We ran ωB97M-V/SMD//B3LYP-D4 with no outer waters on the aqueous half-reaction [WO2F2(OH)(H2O)]⁻ + H⁺ + e⁻ ⇌ [WOF2(OH)2]⁻ + H2O (remark: this method missed its lab check; the method's mean absolute error on like measurements is 0.49 V) and found that its standard-state reduction potential referenced to SHE is -0.44 V. When hydrolytic cleavage of the zirconium–oxygen bond of the ZrO₂ model compound Zr(OH)₃-OZr(OH)₃ by H₃O⁺ in aqueous acid (hydrolytic pathway, 1 M etchant, 3 added explicit waters) is calculated with PBE0-D3(BJ)/SMD//B3LYP-D4 (remark: this method missed its lab check; includes the metal's uptake of water; the metal may hold too few waters; forms with a further bridge, which can be much lower, were left out), the free energy of the pre-reaction complex with respect to the isolated reactants at 25 °C is -77.4 kJ mol⁻¹ and the Gibbs free energy of activation for Zr–O bond cleavage at 25 °C relative to the separated reactants is -33.3 kJ mol⁻¹. When a substitutional Si impurity at the Al site (SiAl) in Al₂SbAs [P4̄m2] (ordered alloy, under the most favorable growth conditions for the defect, Δμ_Si = 0 eV and Δμ_Al = -0.48 eV relative to the elemental phases) is calculated with r2SCAN+rVV10 with HSE06 band edges + a hydrogenic model with r2SCAN's band mass (remark: not checked against measurements), the ΔE_f(q = 0) with the Fermi energy at the VBM is 1.33 eV. We ran rev-vdW-DF2 on r2SCAN+rVV10 geometries on the reaction C=C + HBr → C(Br)-CH of one molecule with one C=C bond in hydrogenated amorphous carbon (a-C:H) with 36% H (modelled as C96H54) (lowest found in a search over such bonds) (remark: barely checked against measurements; the glass is a bond-switching model; probably about 0.2 eV too low, to judge by coupled cluster on molecules) and found that its E(TS) − E(free molecule) − E(empty glass) is 0.44 eV. When the first intermediate in the NH₃-assisted hydrolysis of the Si-N bond of the silicon nitride cluster model Si(OH)₂F-NHSiH₃ in aqueous solution (3 further explicit waters, etchant at 1 mol/L, associative path; at this point: adduct) is calculated with B3LYP-D4/C-PCM, the Si–N_LG distance (LG: leaving group) is 1.733 Å. We ran r2SCAN meta-GGA on a near-interface V_Si decorated with H at the Si₂N₂O–Si(001) interface (Si side of interface 1, d = 3.5 Å) (remark: one site in one model; a broken-symmetry spin state; this method missed its lab check) and found that its Si-H bond distance, charge state 0 is 1.491 Å, its harmonic-approximation Si-H stretch wavenumber ν̃ at q = 0 is 2143 cm-1, its Si-H stretching-mode wavenumber including anharmonicity, charge state 0 is 2058 cm-1, its harmonic Si-D stretch wavenumber at charge state 0 is 1542 cm-1 and its anharmonic Si-D stretching frequency, charge state 0 is 1498 cm-1. We ran DFT (PBEsol) on randomly placed Ti vacancies in Ti5Si3 [P63/mcm] (6.2 per 100 lattice sites, or 10% of the Ti sites, begun with parallel moments) (remark: relaxed without spin) and found that its mean absolute local magnetic moment is 0.00 μB and its maximum absolute atomic magnetic moment is 0.05 μB. When a single Mo adatom at a B step (with a triangular microfacet) of fcc Co(111) is calculated with r2SCAN+rVV10 (remark: the adatom is metastable, as it's lower once it enters or rearranges the surface; functionals disagree on its spin), the relative energy of the lower-edge step site (terrace = 0) is -0.710 eV. When an O atom (neighbours Ga at 1.84 Å (which has 3 O), In at 2.15 Å (6 O), In at 2.16 Å (5 O); 2.44 Å from the defect) at an O vacancy holding one H (charge -1; as H on metal; the missing O was bonded to 2 In and 1 Ga; nearest metals Ga at 1.5 Å, In at 1.8 Å, In at 2.3 Å, Ga at 3.0 Å and Ga at 3.3 Å) in amorphous In-Ga oxide (In:Ga = 1:1) is calculated with r2SCAN ΔSCF (remark: not checked against measurements; a learned potential made the glass; it may ionize in a larger cell; metals trap two of the electrons, and in HSE06 such forms are almost never as stable as charge +1; without the cell's charged background, about 0.2 eV higher per unit of positive charge), the XPS chemical shift ΔE_b of the O 1s level relative to its mean in the defect-free film is -0.85 eV. When Al(CH3CH(CH2)CH3)2(iPr-amd) adsorbed on Al/Cu-terminated η2-CuAl(001) (axes b < c < a) (iPr-amd: N,N'-diisopropylacetamidinate) is calculated with detailed balance with unit sticking on r2SCAN+rVV10//rev-vdW-DF2 (remark: the same calculation in rev-vdW-DF2 missed its lab check on binding energies; some starts fell apart, so it may be short-lived), the log₁₀ of the desorption rate coefficient in s⁻¹ at 200 °C is 6.9, the log₁₀ of the desorption rate coefficient in s⁻¹ at 300 °C is 9.5 and the log₁₀ of the desorption rate coefficient in s⁻¹ at 400 °C is 11.3. We ran ωB97M-V/C-PCM//B3LYP-D4 on the oxidation by aqueous H₂O₂ of the Si–Si bond in silicon modeled as a Si(SiH₃)F₂–SiH₃ cluster (1 further explicit water, etchant at 1 mol/L, an alternative to the lowest path found, one-step oxidation) (remark: this method missed its lab check) and found that its ΔG‡(25 °C, largest rise from reactants or any earlier minimum) is 126.7 kJ mol⁻¹. We ran PBEsol on HSE06 geometries on a substitutional Cd impurity at the In site (CdIn) in bixbyite In₂O₃ (charge +1, spin 1, on the In site with 6 O at a mean 2.19 Å, about C2 symmetry, nucleus: In with 6 O at 2.13 to 2.22 Å, 4.33 Å from the atom with the most spin, mean of 2 alike) (remark: a lower, rearranged state exists) and found that its ¹¹⁵In nuclear quadrupole coupling constant is -104 MHz and its atomic spin population (Voronoi partitioning) is 0.000 electrons. When a single Mn adatom at an A step (with a square microfacet) of Cu(111) is calculated with transition-state theory on PBEsol with r2SCAN+rVV10's prefactor (remark: the same calculation in r2SCAN+rVV10 missed its lab check on barriers; the prefactor is assumed, and may be tenfold off), the step-edge exchange rate per path for adatom descent at 25 °C is 810000 s⁻¹, the step-edge exchange rate per path for adatom descent at 100 °C is 1.5e+07 s⁻¹, the step-edge exchange rate per path for adatom descent at 250 °C is 4.1e+08 s⁻¹ and the step-edge exchange rate per path for adatom descent at 400 °C is 2.6e+09 s⁻¹. When Pt on Ga's site in zinc-blende GaP [F-43m] (in its lowest form at each charge) is calculated with r2SCAN meta-GGA (remark: the spin is unsure; not checked against measurements), the lowest eigenvalue of the elastic dipole tensor in charge state -1, with the Fermi level at the VBM (positive for lattice expansion) is -9.8 eV, the intermediate principal value of the elastic dipole tensor (positive = expansive) for charge state -1, Fermi level at the VBM is 2.5 eV and the highest principal component of the elastic dipole tensor, P_max (charge state -1, Fermi level at the valence band maximum, positive for expansion of the host) is 2.5 eV. When the complex formed by the H interstitial and a substitutional Zn impurity at the Al site (Hᵢ–Zn_{Al}) in sapphire (Al₂O₃) (charge +1, spin 1/2, about C1 symmetry, nucleus: O with 4 Al at 1.88 to 2.04 Å, 2.45 Å from the atom with the most spin) is calculated with DD-PBE0 on HSE06 geometries, the isotropic ¹⁷O HFCC is -24.5 MHz, the anisotropic part b of the ¹⁷O hyperfine interaction (A∥ = a_iso + 2b) is -25.1 MHz, the ¹⁷O quadrupolar coupling constant C_Q is -1.04 MHz and the atomic spin population (Voronoi partitioning) is 0.142 electrons. We ran TASK on r2SCAN geometries on O-site-doped In₂O₃ (Ia-3) with [Se]/([Se] + [O]) = 1.04% (4.8×10²⁰ cm⁻³) (neutral dopants in a periodic supercell, undoped r2SCAN lattice parameters, without SOC) (remark: not checked against measurements) and found that its CB velocity ratio (doped/undoped, corrected for zone folding, at the E_F expected for 1 e⁻ per dopant) is 1, its unfolded CB spectral weight at E_F assuming 1 e⁻ per dopant is 98 %, its fraction of conduction-band weight on selenium at the level one electron per dopant would fill to is 0.7 % and its conduction-band character from the original atom on the dopant site before substitution, at the one-electron-per-dopant Fermi level is 0.4 %.